compound  space group  theory  density of electronic states g(E) within roughly 0.4 eV on either side of the Fermi level [states/eV per atom]
RuPdSi4  R-3m  PBE  0.347